A neutral mercury-site vacancy (V_Hg) in mercury(II) sulfide (space group P42/mnm) (32 atoms/cell) was studied in PBEsol, where its calculated ε(lowest unoccupied) − ε(highest occupied) equals 0.000 eV.
A silver dopant on a palladium site (Ag_Pd) in intermetallic Sc2Pd (space group Fd-3m) (1-in-8 replacement) was studied in HISS, where its calculated ε(lowest unoccupied) − ε(highest occupied) equals 0.000 eV, its net magnetic moment of the simulation cell (spin only) equals 1 Bohr magnetons and its largest on-site spin moment equals 0.085 Bohr magnetons.
Within HSE06, an arsenic dopant on a tin site (As_Sn) in rock-salt stannous telluride (1-in-16 replacement) is found to have a calculated ε(lowest unoccupied) − ε(highest occupied) of 0.000 eV.
Within r2SCAN, Sn substituting for In (site 1 of 2) in In2AlAs3 (space group P63mc) (1 in 16) is found to have a calculated ε(lowest unoccupied) − ε(highest occupied) of 0.000 eV.
Within HSE06, a lead dopant on a tin site (Pb_Sn) (site 3 of 6) in Sn6SiGe7 (space group R3m) (16.7% Pb substitution) is found to have a calculated ε(lowest unoccupied) − ε(highest occupied) of 0.000 eV.
N substituting for P (next to 1 Al and 3 Ga) in Ga4AlP2Sb3 (space group Cm) (1 in 6) was studied in r2SCAN+D3(BJ), where its calculated ε(lowest unoccupied) − ε(highest occupied) equals 0.000 eV.
An indium dopant on a cadmium site (In_Cd) (next to 2 S and 2 Se) in Cd4SSe2Te (space group Amm2) (6.25% In substitution) was studied in PBEsol, where its calculated ε(lowest unoccupied) − ε(highest occupied) equals 0.000 eV.
orthorhombic copper cadmium germanium selenide was studied in TM, where its calculated ε(lowest unoccupied) − ε(highest occupied) equals 0.078 eV.
Within r2SCAN+D3(BJ)-ATM, Ga9NAs8 (space group P31m) is found to have a calculated ε(lowest unoccupied) − ε(highest occupied) of 0.030 eV.
Within vdW-DF-C09, a silver dopant on a tantalum site (Ag_Ta) in potassium metatantalate (space group Pm-3m) (1-in-8 replacement) is found to have a calculated ε(lowest unoccupied) − ε(highest occupied) of 0.000 eV.
Within vdW-DF-cx, CaScAsO (space group Pmma) is found to have a calculated ε(lowest unoccupied) − ε(highest occupied) of 0.000 eV.
A nitrogen dopant on an oxygen site (N_O) (next to 1 Cd and 3 Zn) in CdZn5O6 (cadmium zinc oxide) (space group C222) (1-in-12 replacement) was studied in r2SCAN+D4, where its calculated ε(lowest unoccupied) − ε(highest occupied) equals 0.200 eV.